First-principles data

Crystal & Case & Method & Remark & Result \\
\hline
reaction Ir(MeCp)(chd)* + O* → Ir(cyclo[CH2CHCHCHCHCH])(MeCp)* + OH* on Ir(211) & chd: 1,3-cyclohexadiene & r2SCAN+rVV10//rev-vdW-DF2 & this method puts whole depositions too far uphill; a pose with a barely broken bond is lower & Δ$_r$E for separately adsorbed species -1.11 eV \\
amorphous Si3N4 with 4.3 NH2 and 4.3 NH per nm² & reaction N-H* + SiH2(NEt2)2 → N-SiH2(NEt2)* + HNEt2 (SiH2(NEt2)2 = bis(diethylamino)silane), 2.33 nm² cell & HSE06-D3(BJ)//r2SCAN+rVV10 & not checked against measurements; its edge-sharing tetrahedra may be unusually reactive; one patch of a glass that a learned potential made; the slab has a lower form & reaction energy before product desorption, relative to the separated reactants -1.08 eV; reaction energy between isolated reactants and isolated products -0.70 eV; E$_{des}$ of the gaseous product 0.39 eV \\
Mo–Cl bond scission of MoCl* to Mo* + Cl* over the Si termination of Mo$_3$Si(110) & - & rev-vdW-DF2 & this method puts whole depositions too far uphill & Δ$_r$E for separately adsorbed species 0.91 eV \\
the reaction CO2* → CO* + O* on Al/Ir-terminated IrAl(110) & - & r2SCAN+rVV10//rev-vdW-DF2 & not checked against measurements & Δ$_r$E for separately adsorbed species -1.36 eV \\
SiO$_2$(101) surface (α-cristobalite) bearing 4.9 OH/nm² as single silanols & reaction O-Hf(NEtMe)3* + O → O-Hf(NEtMe)2(NMeCHMe)* + OH (hydrogen abstraction by a radical; following O-H* + Hf(NEtMe)4 → O-Hf(NEtMe)3* + HNEtMe; the grafted Hf is bonded to one O and one OH of the surface), 1.63 nm² slab cell & rev-vdW-DF2//r2SCAN+rVV10 & not checked against measurements & energy of the separated products relative to the separated reactants -0.80 eV \\
amorphous Ta$_2$O$_5$ with 4.7 OH/nm² & reaction Ru(PhEt)(Et-chd) → Ru(PhEt)* + Et-chd (Ru(PhEt)(Et-chd) = (1-ethyl-1,4-cyclohexadiene)(ethylbenzene)ruthenium), lateral cell area: 1.27 nm² & optB88-vdW//r2SCAN+rVV10 & not checked against measurements; one patch of a glass that a learned potential made; the slab has a lower form & reaction energy before product desorption, relative to the separated reactants 0.05 eV; reaction energy between isolated reactants and isolated products 0.66 eV; E$_{des}$ of the gaseous product 0.61 eV \\
HCOOH* fragmentation step giving HCO* + OH* on an Rh(211) slab & - & r2SCAN+rVV10//rev-vdW-DF2 & not checked against measurements; the slab's lower magnetic state isn't used & Δ$_r$E for separately adsorbed species -0.80 eV \\
amorphous HfO$_2$ with 6.7 OH/nm² & reaction Hf(NMe2)4 → HfC8H24N4(H)* (in which the surface's O-H bond parts, with what it took from the surface in brackets; Hf(NMe2)4 = tetrakis(dimethylamido)hafnium) at a full inhibitor layer of ethanethiol (bound by EtSH + OH* → C2H5S* + H2O; 3.3 per nm²), lateral cell area: 1.19 nm² & r2SCAN+rVV10 & not checked against measurements; one patch of a glass that a learned potential made & reaction energy before product desorption, relative to the separated reactants -1.45 eV \\